* SnGe4S2Se3 (R3m), (11-20) surface, 7.8 Å film: DFT-r2SCAN (remark: doubtful: it includes the strain energy of another functional's geometry) surface energy 0.13 J/m²
* Ag2Au8Cr (P-1), (010)-oriented surface, t_film = 9.8 Å: DFT-PBEsol (remark: not the ground state) spin polarisation near the Fermi level 2.97 %, largest spin moment on one atom 3.666 μB
* Ti3V2C5 (C2/m), neutral C vacancy (site 2 of 3), 30-atom cell, from the pure elements: PET-OMAD-S (machine-learned potential) formation energy 0.36 eV
* In3Ga5Sb8 (P3m1), neutral In vacancy (site 3 of 3), 48-atom cell: DFT-r2SCAN mean outward shift of the defect site's first shell of neighbours -0.454 Å, largest shift of a host atom 0.522 Å